Crystal & Method & Remark & VBM of In2Se3-tet relative to SnO [eV] \\
\hline
1L-SnO/1L-In2Se3-tet & r2SCAN+rVV10 with HSE06 band edges & this method failed a lab check: barrier for holes & 0.642 \\